We ran HSE06 on C on O's site next to Nb on Zr's site in monoclinic ZrO2 (P21/c) (in its lowest form at each charge) (remark: its two charges lie on unlike sites or axes; not checked against measurements) and found that its transition level ε(−/3+) measured from the VBM is 2.75 eV, its ∂(ε(+3/-1) − E_VBM)/∂P is -2 meV/GPa and its pressure coefficient of E_C − ε(+3/-1) is -2 meV/GPa.
When SiCl4* → SiCl3* + Cl* on Ru/Si-terminated CsCl-type RuSi(110) with 14.4 Si/nm² preadsorbed (0.97 nm² cell) is calculated with optB88-vdW//rev-vdW-DF2 (remark: not checked against measurements; the surface itself rearranges), the reaction energy with each species adsorbed separately is -0.88 eV.